Simulation summary

| Formula | Space group | System | Method | Calculated largest spacing between adjacent energy levels near the Fermi level [eV] | Calculated electronic gap between occupied and empty levels [eV] | experiment |
|---|---|---|---|---|---|---|
| IGZO | No. 74 | Oᵢ×, 28 atoms/cell | PBE | 1.331 | 1.331 | undoped InGaZnO4 (R-3m): band gap = 3.5 eV (single crystal) |
| InGa₂AlO₆ | No. 8 | Al(Ga)× (6-fold site), 30 atoms/cell | PBE0@PBE | 4.358 | 4.358 | - |
| YScInN₃ | No. 156 | Ti(Sc), 1 of 4 replaced | PBEsol | 0.800 | 0.000 | - |
| 3C-silicon carbide | No. 216 | - | TPSS | 1.313 | 1.313 | band gap = 2.23 eV (3C, 300 K) |